First-principles data

crystal & space group & system & theory & result \\
\hline
AgInTe2 & P3m1 & - & HSE06 & density of states within about 0.2 eV of the Fermi level 0.073 states/eV per atom \\
Ga2Rh3Y & P6/mmm & - & r²SCAN & Drude plasma energy (mean over directions) 4.968 eV; Drude plasma energy (in the basal plane) 2.907 eV; Drude plasma energy (along c) 7.559 eV; resistivity times mean free path, ρλ (mean over directions) 12.99 10⁻¹⁶ Ω m²; resistivity times mean free path, ρλ (in the basal plane) 26.72 10⁻¹⁶ Ω m²; resistivity times mean free path, ρλ (along c) 6.405 10⁻¹⁶ Ω m² \\
ordered AlP0.6As0.4 & R3m & - & r²SCAN & density 2.923 g/cm³; mean distance to the nearest neighbour 2.392 Å; lattice constant a 3.930 Å; lattice constant c 48.14 Å; mean distance from the As site to its 4 nearest neighbours 2.433 Å \\
SrCdF4 & Cmc21 & - & r²SCAN & mean electron mass 0.61 m_e \\
InMg3Pt2 & Pn-3m & - & PET-OMat-S (machine-learned potential) & energy of formation -0.62 eV/atom \\
MoTl6O12 & R-3 & - & r2SCAN+rVV10 & energy of formation -1.11 eV/atom \\
ThCa2Te3S & Amm2 & - & r2SCAN+D3(BJ)-ATM & energy of formation -1.86 eV/atom \\
Al5NiSc3 & P-62m & - & HSE06 & energy of formation -0.63 eV/atom \\
Co2Fe3 & C2/m & -1.2% biaxial strain in the (001) plane & PET-OMat-S (machine-learned potential) & energy relative to the unstrained cell 3.790 meV/atom; mean in-plane stress, positive in tension -4.506 GPa \\
ordered In0.5Ga0.5VO4 & C2/m & - & PBEsol & volume 12.5 Å³/atom \\
HfZrPtS6 & P3m1 & - & r2SCAN+D3(BJ) & energy of formation -1.43 eV/atom \\
AlNi6Zr & P4/mmm & (110) in-plane biaxial strain of -3% & MACE-MPA-0 (machine-learned potential) & energy relative to the unstrained cell 22.05 meV/atom; mean in-plane stress, positive in tension -9.666 GPa \\